DFT results

Crystal & Space group & System & Theory & Result \\
\hline
WCo & Pmma, no. 51 & +1.5% isotropic strain within the (001) plane & r²SCAN+rVV10 & atomic volume 12.9 Å³/atom \\
LaHg3Si & Fmm2, no. 42 & - & SOGGA & near-Fermi-level density of states (DOS, window half-width ≈ 0.4 eV) 0.323 states/eV per atom \\